DFT results

Al2 N4 Sc1 Y1 (Pmm2), -1.5% biaxial strain in the (100) plane; DFT-PBE; calculated bandgap energy: 0.82 eV
As1 B6 P5 (Cm); PET-OMAD-S (machine-learned potential); polycrystalline shear modulus in the Voigt-Reuss-Hill approximation: 127.5 GPa; VRH Young's modulus: 300.1 GPa; Poisson's ratio (Voigt–Reuss–Hill average): 0.177; calculated Vickers hardness (empirical relation): 19.25 GPa; polycrystalline longitudinal elastic wave velocity vl: 9.724 km s⁻¹; vt (polycrystal): 6.092 km s⁻¹
InGaS2 (P63mc); PBE+D3; average volume per atom: 24.2 A^3/atom
Al1 Si1 Y1 (Cmcm); vdW-DF-C09 (remark: doubtful: it includes the strain energy of another functional's geometry); enthalpy of formation: -0.71 eV atom⁻¹
O6 Si2 Ti1 (C222), -1.5% biaxial strain in the (100) plane; PET-MAD-S 1.6 (machine-learned potential); strain-induced change in total energy: 3.369 meV atom⁻¹; direction-averaged in-plane stress σip (positive for tension): -2.244 GPa
Cu2 Sb2 Sr1 (P4/nmm); LDA (VWN); density of states within about 0.2 eV of the Fermi energy: 0.308 states/eV per atom
monoclinic InSe (C2/m); PBEsol+D3; lowest zone-center optical phonon frequency (negative if imaginary): 42.52 cm⁻¹
beta-NiAl, +1.6% biaxial strain in the (110) plane; PET-MAD-S 1.6 (machine-learned potential); strain-induced change in total energy: 5.592 meV atom⁻¹; direction-averaged in-plane stress σip (positive for tension): 4.633 GPa